* Zn4PSe2I in I-42m, (112) surface plane: r²SCAN surface energy 0.4 J/m2
* ScTi2Ir3 in C2/m: PBEsol formation energy -0.9 eV/atom
* HgTiTeO6 in P312: HSE06 computed band gap 2.7 eV
* Ta2VO3(AsO4)3 in P-1, (001) surface plane: HSE06, as a correction to r²SCAN+rVV10 ionisation energy by HSE06 10.49 eV
* Fe4GaB4 in Immm, (010) surface plane: r²SCAN work function 5.0 eV
* Ag16Cd7PdGe8S32 in P1: r²SCANh net magnetic moment 0.0 μB/atom
* GdTiNbO6 in Pna2_1: r²SCAN lead of parallel spins over the best other order -1 meV per magnetic atom
* CaBi2Se4 in R-3m: HSE06 computed least direct gap 1.31 eV
* CuPN2 in I-42d: HSE06 net magnetic moment 0.0 μB/atom
* Mg11CdP4N4 in Cm: r²SCAN net magnetic moment 0.0 μB/atom
* Ge11Si5O32 in Cmmm: r²SCAN density 5.68 g/cm³, energy above competing phases 61 meV/atom
* PbMg38O39 in I4/m: r²SCAN volume 9 Å³/atom
* W4O3TeF16 in P1: r²SCAN formation energy -2.6 eV/atom
* ordered Mg0.5Zn0.5S in Pna2_1, (210) surface plane: r²SCAN surface energy 0.6 J/m2
* corundum-type Mg4Ta2O9: r²SCAN+rVV10 net magnetic moment 0.0 μB/atom
* Ta4O9 in C2/c, (31-1) surface plane: the study of a molecule's splitting in DFT (r²SCAN, on a path from the gas that only a learned potential relaxed) (remark: on (31−1)) barrier to splitting gaseous H2 in r2SCAN 0 eV
* PbZr2O6 in P2_1/c: r²SCAN shear modulus 64 GPa, Young's modulus 170 GPa
* EuAg23MgRh7F48 in P1: r²SCAN volume 14 Å³/atom
* LiHf2N3 in C2/m: r²SCANh formation energy -1.8 eV/atom
* LiB6C in Amm2: r²SCAN computed band gap 1.4 eV
* Na6SrBr8 in Fm-3m: r²SCAN+rVV10 volume 28 Å³/atom
* BaCeO3 in Pnma, (112) surface plane: r²SCAN surface energy 0.9 J/m2
* Sn3Ge(PO4)4 in P21: r²SCAN formation energy -2.1 eV/atom
* ScTi2Al3 in Cmmm: PBEsol bulk modulus 104 GPa